Simulation summary

rhombohedral BiScTe3 in R3m by r2SCAN+rVV10 → calculated monolayer Eg,dir − Eg 0.01 eV, ionisation energy of a free-standing layer 5.60 eV, vacuum potential step across an isolated monolayer 1.19 eV, calculated Eg(monolayer) − Eg(bulk) 0.57 eV, isolated-layer net areal moment density m/A 0 μB per nm²
orthorhombic Pd2InSb in Pmn21, non-spin-polarized by r2SCAN → formation energy per atom -0.50 eV/atom
tetragonal Al4SnSb2Te in I-42m by HSE06+D3 → formation energy per atom -0.14 eV/atom
tetragonal Li8Au in I4/mmm by the bands' velocities (r2SCAN, with PBEsol's spin-orbit correction) → bare plasma frequency from the r2SCAN functional, after any correction for spin-orbit effects 4.80 eV
calcite-type chromium orthoborate by r2SCAN+U (remark: the magnetic order is undecided) → magnetic moment 0.60 μB per atom
chalcopyrite copper gallium ditelluride by AMSET without the carriers' screening of phonons (r2SCAN's bands fitted to HSE06's, with spin-orbit coupling) → thermoelectric power from AMSET for 10¹⁹ electrons/cm³ at 900 K -343 uV/K, 1/τ_POP (electrons, pure crystal, 900 K) 41.8 per ps, POP share of the total electron scattering rate at 900 K (pure crystal) 69 %, σ (AMSET, ne = 10¹⁹ cm⁻³, T = 900 K) 113 S/cm
kesterite-type CZGeS by HSE06 → high-frequency dielectric constant ε∞ 6.47, lowest optical phonon frequency ω_opt(Γ) 77 cm-1, highest zone-centre phonon wavenumber with the longitudinal-optical (LO) correction 406 cm-1; vs observed: Cu2ZnGeS4 (phase not stated): electronic permittivity = 6.3 (Sellmeier extrapolation to infinite wavelength, spectroscopic ellipsometry)
orthorhombic Y3Rh3Ga8 in Immm by r2SCAN → volume per atom 17.8 A^3/atom
BaSr2OsO6(O2) in P2/m by r2SCAN → K0 88 GPa
monoclinic ordered SnTe0.5S0.5 in P21/m by r2SCAN → magnetic moment 0.00 μB per atom
hexagonal Hf4GeN3 in P63/mmc by r2SCAN → electron-phonon resistivity at 300 K 37.5 μΩ·cm
orthorhombic NiPdSi2 in Pmc21 by isotropic Eliashberg theory in r2SCAN → isotropic Migdal–Eliashberg critical temperature 0.0 K